Calculated properties

At the PBEsol ΔSCF on HSE06 geometries level, an N atom (bonded to 1 Ge at 1.81 Å and 3 Ga at 1.98 to 2.13 Å; bonded to the added Ge; 1.5 Å into the GaN from the interface at the Ga face (0001) of GaN) at a Ga dangling bond (backed by three N) with Ge in place of the Ga (charge +2; 1.3 Å into the GaN from the interface at the Ga face (0001) of GaN) in a stack of GaN(0001) with an overlayer of Al2SiO5 (remark: atoms' shifts narrowly missed their lab check; one small model of the interface) shows a core-level N 1s binding-energy shift (relative to the same atom without the defect) of 1.83 eV, an initial-state part of the N 1s shift (relative to the same atom without the defect) of 2.04 eV and a final-state (screening) part of the N 1s shift (relative to the same atom without the defect) of -0.21 eV. According to DD-PBE0 on HSE06 geometries, a Ta_Si center in zinc-blende GeSi (an ordered alloy, charge -1, spin 1, about Td symmetry, nucleus: Si with 4 Ge at 2.39 to 2.40 Å, 3.96 Å from the atom with the most spin, mean of 12 alike) has a net spin on the atom (in its Voronoi cell) of 0.019 electrons. According to HSE06, a Si atom (bonded to 3 N at 1.72 to 1.80 Å; 3.5 Å from the defect's centre; 4.0 Å into the amorphous Si3N4 from the other interface) at an N vacancy (charge 0; spin moment 1 μB; 4.2 Å into the amorphous Si3N4 from the interface) in a stack of Si3N4 on Si(111) (remark: one small model of the interface; atoms move off their sites) has an intrinsic-atomic-orbital (IAO) charge of Si (ground state) of 1.11 e. At the RPBE//rev-vdW-DF2 level, Al(C2H5)3 adsorbed on Al/Ir-terminated IrAl(110) precovered with 6.8 Cl per nm² (1.02 nm² cell) (remark: the same calculation in rev-vdW-DF2 missed its lab check on clean surfaces; an adsorbed state may be short-lived; it may split as it lands) shows an adsorption energy (negative if bound) of 0.30 eV. According to LAK on r2SCAN geometries, a Ga atom (bonded to 4 O at 1.85 to 1.91 Å) in amorphous In-Ga-Zn oxide (In:Ga:Zn = 1:1:2) (defect-free, quenched sample 7) (remark: such values missed their lab check; a learned potential made the glass) has a quadrupole coupling C_Q of ⁷¹Ga of 11.2 MHz. At the r2SCAN on HSE06 geometries level, Mn on Ga's site next to a vacancy of Ga in wurtzite GaN (P63mc) (charge +1, spin 2, about C1 symmetry, nucleus: Ga with 4 N at 1.92 to 1.95 Å, 5.57 Å from the atom with the most spin) (remark: a state with opposed spins is lower; the ground state is unsure; the isotropic part lacks core polarization; in a test radical the isotropic part was over 25% off the all-electron value) shows an isotropic ⁶⁹Ga hyperfine coupling a of -25.0 MHz and an axial ⁶⁹Ga hyperfine coupling b (A∥ = a + 2b) of -0.11 MHz. According to r²SCAN, a Zn atom (bonded to 5 O; to 4 O without the defect; 2.56 Å from the defect) at interstitial H (charge -1; as a hydroxyl; nearest metals Zn at 2.3 Å, Zn at 2.4 Å, Zn at 2.5 Å, Zn at 2.6 Å and In at 2.8 Å) in amorphous 2:1:3 indium-gallium-zinc oxide (remark: not checked against measurements; a learned potential made the glass; metals trap two of the electrons, and in HSE06 such forms are almost never as stable as charge +1; includes a lasting rearrangement of the glass; without the cell's charged background, about 0.2 eV higher per unit of positive charge; with the core hole its sign may differ) has an initial-state Zn 1s binding-energy shift (relative to its element's mean in the defect-free film) of 0.08 eV and an initial-state Zn 1s binding-energy shift (relative to the same atom without the defect) of -0.19 eV. At the LAK on r2SCAN geometries level, an O atom (bonded to 4 In at 2.10 to 2.26 Å) in amorphous In2O3 (defect-free, quenched sample 5) (remark: such values missed their lab check; a learned potential made the glass) shows a quadrupole coupling C_Q of ¹⁷O of -1.13 MHz. At the r²SCAN level, an Ag substitutional on N in Ta5N6 (P6_3/mcm) shows a Bader charge of Ag of -0.04 e, a magnetic moment of Ag of 0 μB, a relaxation volume of 7.6 Å³, a shortest Ag-N distance of 2.30 Å and a shortest Ag-Ta distance of 2.64 Å. According to binary-encounter-Bethe (BEB) theory on G0W0 levels//ωB97X-D3(BJ), gaseous Nb(SH)5 (name: pentakis(sulfanyl)niobium) (remark: not checked against measurements) has a peak total electron-impact ionization cross section of 27.0 Å² and an electron energy at the peak of the ionization cross section of 60 eV. At the r2SCAN+rVV10 level, cleavage fracture on (10-10) planes in hafnium diselenide (HfSe2) (P-3m1) (1T polytype, cleaved between atomic planes 1.08 Å apart, Se-terminated on both sides) (remark: not checked against measurements) shows a relaxed work of separation (both faces together, in the 1×1 cell) of 1.503 J/m², a rigid work of separation (both faces together, unrelaxed) of 2.07 J/m², a peak traction (in rigid separation) of 13.8 GPa, an opening at the peak traction of 0.56 Å and a rigid work of separation per broken bond of 1.51 eV. According to HSE06, a nearest-neighbor S_Si–Ga_Si pair in diamond cubic silicon (charge 0, spin 1/2, about C3v symmetry, nucleus: Si with 4 Si at 2.35 to 2.37 Å, 3.78 Å from the atom with the most spin, mean of 6 alike) (remark: probably depends on the cell's size) has a net spin on the atom (in its Voronoi cell) of 0.014 electrons, a net s spin on the atom (in its PAW sphere) of 0.002 electrons, a net p spin on the atom (in its PAW sphere) of 0.002 electrons and a net d spin on the atom (in its PAW sphere) of 0.001 electrons. At the r2SCAN + one-dimensional multiphonon theory with HSE06 coupling level, a nearest-neighbor V_Ga–Ca_Ga pair in β-gallium oxide (C2/m) (Ga sites: CN = 4 to O, d_avg = 1.84 Å, and CN = 6 to O, d_avg = 2.00 Å, M = 1 μB (q = +1), 2 μB (q = 0)) (remark: the same atoms are lower as another defect; the spin is unsure; may be a broken-symmetry spin state; the carrier's state changes on the way, so the curve is extrapolated; the carrier changes its orbital on the way; from an extrapolated curve; other routes probably dominate; such values missed their lab check badly, and real capture can be far faster) shows a direct multiphonon capture cross-section at 300 K (electron capture at charge +1) of 1.5e-22 cm². At the B3LYP-D4/C-PCM level, TS-1 of Si-Si bond breaking by water in the silicon model cluster Si(SiH3)(OH)2-SiH3 in aqueous solution (4 further explicit waters, in pure water, direct path with no adduct; at this point: Si-O forms, Si-Si breaks and H transfer) shows a Si-Si distance (bond to the leaving group) of 3.134 Å, a magnitude of the imaginary frequency of 80 cm-1, a Si-O distance (forming bond) of 1.707 Å and an angle between the forming bond and the bond to the leaving group of 177 degrees. At the rev-vdW-DF2//r2SCAN+rVV10 level, NF3 adsorbate on a clean GaAs(110) substrate (molecular adsorption, coverage 0.74 nm⁻²) (remark: the same calculation in r2SCAN+rVV10 missed its lab check; at best metastable, as a reacted form is lower in r2SCAN+rVV10) shows an adsorption energy (negative if bound) of -0.14 eV. According to HSE06, a Bi_Si center in β-silicon nitride (charge 0, spin 1/2, about Cs symmetry, nucleus: Si with 4 N at 1.67 to 1.75 Å, 1.67 Å from the atom with the most spin, mean of 2 alike) (remark: this charge is never the stable one; the isotropic part lacks core polarization) has an isotropic ²⁹Si hyperfine coupling a of 8.05 MHz and an axial ²⁹Si hyperfine coupling b (A∥ = a + 2b) of -1.03 MHz. At the r²SCAN level, tin dioxide (SnO2) (P42/mnm) (rutile-type, [001] uniaxial tension, all other stress components relaxed) shows a distance between the Sn-O neighbours that the load stretches most (at 12.5% tensile strain) of 2.186 Å, a distance between the Sn-O neighbours that the load stretches most (at 15% tensile strain) of 2.214 Å, a distance between the Sn-O neighbours that the load stretches most (at 17.5% tensile strain) of 2.242 Å and a distance between the Sn-O neighbours that the load stretches most (at 20% tensile strain) of 2.272 Å. At the r2SCAN+rVV10 on rescaled rev-vdW-DF2 geometries level, Ti-doped Ru(10-11) (one substitutional dopant, site 4.4 Å below the surface) (remark: the same calculation in rev-vdW-DF2 missed its lab check on pure metals) shows a substitution energy (Ti taken from solid Ti, Ru returned to solid Ru) of -1.16 eV. According to RPBE-D3(0) on r2SCAN+rVV10 geometries, a single F atom on free-standing graphene with a divacancy whose 4 edge carbons are substituted by O (remark: r2SCAN+rVV10 missed the one such barrier measured; the atom probably desorbs more easily than it passes; partly strain, at r2SCAN+rVV10's lattice constant) has a barrier to pass through the sheet from where it lands of 4.35 eV. At the optB86b-vdW level, monolayer PtSe2 on a polar monolayer of α-In2Se3-type Al2Se3 (1×1 on 1×1 cells, the polar layer strained to fit, the polar layer's dipole away from PtSe2, which lies on its sixfold side) (remark: not checked against measurements; sensitive to the choice of valence shells) shows an interlayer binding energy of 21.37 meV/Å² and an interlayer spacing between the facing atomic planes of 3.040 Å. According to PBE0-D3(BJ) on r2SCAN+rVV10 geometries, the reaction Mg-O + HF → Mg-F + H-O of one molecule with one Mg-O bond in a-MgAl2O4 (single 1.96 Å bond chosen for low E_TS, 5 O around the attacked Mg, 2 Al and 1 Mg around the leaving O, whose other bonds make 109° and 133° with this one) (remark: a learned potential made the glass; the attacked bond doesn't fully break) has a calculated gap of the cell at Γ (at the transition state) of 6.10 eV and a calculated gap of the cell at Γ (in the product) of 5.88 eV. At the ωB97M-V//ωB97X-D3(BJ) level, SiHCl3 + PH3 → PH2SiCl3 + H2 (gas-phase protonolysis) (remark: this method missed its lab check on activation energies) shows an activation enthalpy at 298 K (from separated reactants, singlet path) of 239.4 kJ/mol. At the r²SCAN level, Al on Ge's site next to Si on Ge's site in α-quartz GeO2 (P3121) (charge -1, C1 symmetry, local vibrational mode: the 7th highest of 11, in a phonon gap) (remark: may lie within the host's longitudinal optical band) shows a share of the mode's kinetic energy (on an O 1.64 Å from the defect's Si, the lower in share of 2 such) of 0.05, a share of the mode's kinetic energy (on a nearby Ge, the lower in share of 2 such) of 0.02 and an angle of the motion from the c axis (for the defect's Al) of 52 degrees. At the ωB97M-V//r2SCAN+rVV10 level, the reaction Cd(C2H5)* + F* → Cd vacancy + CdF(C2H5)(g) at a top Cd atom (originally bonded to 7 F) on CdF2 (111) (periodic surface cell, 1.50 nm² in area) (remark: not checked against measurements; a state may be metastable) shows a desorption energy of the etch product of 3.05 eV. At the r²SCAN level, an O atom (bonded to 3 In; to 3 In and 1 Zn without the defect; 2.75 Å from the defect) at an O vacancy holding one H (charge -1; as H on metal; the missing O was bonded to 3 In; nearest metals In at 1.7 Å, In at 2.3 Å, In at 2.5 Å, In at 3.0 Å and In at 3.0 Å) in a-In-Zn-O (cation ratio In:Zn = 2:1) (remark: not checked against measurements; a learned potential made the glass; the structure isn't a minimum in HSE06; it may ionize in a larger cell; metals trap two of the electrons, and in HSE06 such forms are almost never as stable as charge +1; without the cell's charged background, about 0.2 eV higher per unit of positive charge; with the core hole its sign may differ) shows an initial-state O 1s binding-energy shift (relative to its element's mean in the defect-free film) of -0.21 eV and an initial-state O 1s binding-energy shift (relative to the same atom without the defect) of 0.08 eV. According to optB88-vdW//rev-vdW-DF2, the decomposition of SiH2I2* to SiH2I* + I* on the Co/Si termination of CoSi(100) in the presence of preadsorbed cobalt (20.5 atoms/nm²) (slab area 1.17 × 10⁻¹⁴ cm² per cell) (remark: the same calculation in rev-vdW-DF2 missed its lab check on clean surfaces' barriers; an adsorbed state may be short-lived; it may split as it lands; further bonds break past the saddle) has an activation barrier from the adsorbed reactant of 0.10 eV. At the HSE06-D3(BJ)//r2SCAN+rVV10 level, the reaction La* + 3 Cl* + 2 CF3COOH(g) → La vacancy + LaCl(CF3COO)2(g) + 2 HCl(g) at a top La atom (originally bonded to 8 Cl) on LaCl3 (10-10) (periodic surface cell, 1.96 nm² in area) (remark: r2SCAN+rVV10 missed its lab check on which materials etch) shows an overall reaction energy per atom removed of 4.75 eV. At the DD-RSH-CAM level, a Pt_i center in Al7BN8 (Cm) (atomically ordered alloy) (remark: a further charge may be stable; a lower state may be missing; a charge may not be stable; the carriers may be the host's own; this method missed its lab check) shows a lowest stable charge of -4 e. At the ωB97M-V/SMD//B3LYP-D4 level, the etch reaction of Ge(OH)3-GeH3 with NH4⁺/HF2⁻ (germanium cluster model, Ge-Ge bond breaking, aqueous) (reactants plus 3 explicit H2O, preformed etchant complex conc. 1 M, associative mechanism) (remark: this method missed its lab check) shows an electronic energy of the reactant complex relative to the separated reactants of -45.1 kJ/mol, an electronic energy of the first transition state relative to the separated reactants (Ge-F forms and H transfer) of -13.7 kJ/mol, an electronic energy of the first intermediate relative to the separated reactants (adduct) of -32.4 kJ/mol, an electronic energy of the second transition state relative to the separated reactants (Ge-Ge breaks) of 84.7 kJ/mol, an electronic energy of the second intermediate relative to the separated reactants (with the bond broken and a new group on the center) of 78.8 kJ/mol and an electronic energy of the third transition state relative to the separated reactants (H transfer) of 98.2 kJ/mol. At the PBEsol level, polar orthorhombic (Pca21) Hf0.75Zr0.25O2 with Mg on 6.25% of the cation sites and compensating vacancies on 3.12% of the O sites (stress-free, one quasi-random Hf23Zr7Mg2O62 cell, single domain, axis 1 the long one and 3 along the polarization as counted from fluorite) (remark: not checked against measurements) shows an elastic constant C44 of 74 GPa, an elastic constant C55 of 77 GPa and an elastic constant C66 of 103 GPa. According to DD-r2SCAN, a Sb_Y center in cubic yttrium oxide (Ia-3) (Y site with O coordination number 6 and average bond distance 2.28 Å, supercell moment 0 μB for charge -2, 1 μB for charge -3) (remark: a lower electronic state was found; it has rearranged away from the named sites; one charge is never the lowest (negative U); such values missed their lab check) has a relaxation energy (charge -2, from the geometry of charge -3) of 2.04 eV. At the DD-r2SCAN level, a nearest-neighbor S_C–As_Si pair in 4H-silicon carbide (P63mc) (most stable geometry for each charge state) (remark: not checked against measurements) shows a relaxation volume (charge +1, Fermi level at the valence band top) of 14.5 Å³, a relaxation volume (charge +1, Fermi level at the conduction band bottom) of 15.0 Å³, a slope of the formation energy with tensile biaxial strain in the (001) plane (charge +1, Fermi level at the valence band top) of -372 meV/% and a slope of the formation energy with tensile strain under uniaxial stress along [100] (charge +1, Fermi level at the valence band top) of -148 meV/%.